Task: estimate the r²SCAN+rVV10 result for a top Al atom (originally bonded to 3 F and 3 O) carrying 1 CH3 (the surface has 1 F fewer) on α-Al2O3(0001) slab with a fluorinated surface holding 10.2 F per nm² (on a reconstructed surface, cell area 1.37 nm²) (remark: a state may be metastable; the surface has many rebuilt forms, and lower ones may exist).
Answer: outward displacement of the Al atom 0.13 angstrom